With DFT-HSE06, we obtain for Hg3Zn2(PO4)2 in No. 14 a theoretical band gap of 3.21 eV.
Calculations on MgZn2N2 in No. 164 with DFT-r2SCAN yield a heat of formation of -0.32 eV/atom.
Calculations on CsScIn4Te8 in No. 12 with r²SCAN+rVV10 yield a theoretical density of 5.66 g/cm³ and an atomization energy per atom of 3.26 eV/atom.
With DFT-r2SCAN, we obtain for YMgRh4 in No. 216 a heat of formation of -0.56 eV/atom.
Calculations on Na2PtP in No. 63 with r²SCAN+rVV10 yield a theoretical density of 5.71 g/cm³, an atomization energy per atom of 3.55 eV/atom and a N(EF) of 0.594 per eV per atom.
With DFT-HSE06, we obtain for MgPo in P63mc a theoretical band gap of 1.83 eV.
With G0W0 with spin-orbit coupling, we obtain for lithium tellurite (Li2TeO3) in No. 36 a theoretical band gap of 5.43 eV.
With DFT-r2SCAN, we obtain for Cs2TlGaF6 in No. 225 a static relative permittivity of 10.8.
Calculations on Li4CdB4 in No. 164 with anisotropic Eliashberg theory in r²SCAN yield an anisotropic Eliashberg Tc (r2SCAN) of 22.1 K.
With r²SCAN+rVV10, we obtain for HgI4 in No. 21 a lowest principal plasma energy of 0.02 eV, a solar absorptance αs (flat surface) of 60 %, a −ε′/ε″ (633 nm) of 0.00, a reflectivity R(λ = 633 nm) of 37 %, a luminous transmittance in daylight (10 nm film) of 85 % and a reflectance difference between polarizations at 633 nm of 75 points.
With r²SCAN+D4, we obtain for AlPBr4Cl4 in No. 215 a net spin moment of 0.00 μB per atom.
With DFT-r2SCAN, we obtain for ordered Cs0.25Li0.75Cl in No. 119 a high-frequency dielectric constant of 2.52, a lowest zone-center optical phonon frequency of 58 cm^-1, a wavenumber of the highest vibrational mode at the Brillouin zone center with TO–LO splitting of 415 cm^-1 and an average frequency of the IR-active modes of 120 cm^-1.
In the lab, MoB4 (P63/mmc) shows a density of 6.176 g/cm³. With DFT-r2SCAN, we obtain for MoB4 in P63/mmc a theoretical density of 5.62 g/cm³, an atomization energy per atom of 6.34 eV/atom and a N(EF) of 0.116 per eV per atom.
With DFT-HSE06, we obtain for CuPN2 in No. 122 a V/N of 9.6 Å³ per atom.
With DFT-r2SCAN, we obtain for Hf3TcNi2Sb3 in Imm2 a theoretical density of 10.53 g/cm³, an energy relative to the most stable decomposition products of -22 meV per atom and an atomization energy per atom of 5.33 eV/atom.
Calculations on NaCa2AlSi2 in No. 72 with r²SCAN+rVV10 yield a theoretical density of 2.24 g/cm³, an energy relative to the most stable decomposition products of 81 meV per atom, an atomization energy per atom of 3.51 eV/atom and a N(EF) of 0.04 per eV per atom.
With DFT-PBEsol, we obtain for Sc2TcPt in No. 225 an e-ph-limited resistivity at 300 K, minimised over current direction of 6.16 μΩ-cm, a maximum-to-minimum directional resistivity ratio of 1.00, a phonon-limited electrical resistivity at 77 K from the Ziman formula of 0.82 μΩ-cm, a phonon-limited TCR at 300 K of 0.37 % per K, a Drude relaxation time at 300 K of 21.5 fs and a plasma frequency (PBEsol) of 6.08 eV.
Calculations on BiCuSn4Te6 in No. 173 with DFT-r2SCAN yield a theoretical minimum direct band gap of 0.74 eV.
Calculations on PtCdSn in No. 62 with DFT-r2SCAN yield a net spin moment of 0.00 μB per atom.
In the lab, Nb2BN (orthorhombic, Cmcm) shows a density of 7.85 g/cm³ (powder, X-ray density, nitrogen-deficient Nb2BN(1-x), X-ray diffraction). Calculations on Nb2BN in No. 166 with DFT-r2SCAN yield a theoretical density of 7.72 g/cm³, an energy relative to the most stable decomposition products of 204 meV per atom, an atomization energy per atom of 6.83 eV/atom and a N(EF) of 0.40 per eV per atom.
With Boltzmann equation in PET-MAD, on a structure that the potential relaxed and DFT didn't, we obtain for CsNaZrF6 in No. 216 (temperature: 300) an isotropic average of the lattice thermal conductivity κl at 300 K from MLP-based BTE calculations of 1.30 W/m·K, a phonon thermal conductivity in the direction of highest conductivity at 300 K from Boltzmann transport calculations with an ML potential of 1.30 W/m·K, a lowest directional lattice thermal conductivity at 300 K from the Boltzmann transport equation with a machine-learning interatomic potential of 1.30 W/m·K, a MLIP-based Boltzmann-transport lattice thermal conductivity anisotropy (highest/lowest direction) at 300 K of 1.00, an orientation-averaged phonon thermal conductivity at 300 K excluding phonon-isotope scattering (BTE with MLIP force constants) of 1.31 W/m·K and a mean relative phonon linewidth at 300 K (BTE, machine-learning potential) of 6.0 %.
Calculations on K2GaAlSi2 in No. 187 with DFT-HSE06 yield a theoretical band gap of 0.80 eV.
With r²SCAN+rVV10, we obtain for Sn2TeCl2 in No. 166 an electron effective mass of 0.28 m_e.
With DFT-PBE, we obtain for ScCrC2 in P63/mmc a theoretical density of 4.86 g/cm³, an energy relative to the most stable decomposition products of -3 meV per atom, an atomization energy per atom of 6.35 eV/atom and a N(EF) of 0.46 per eV per atom.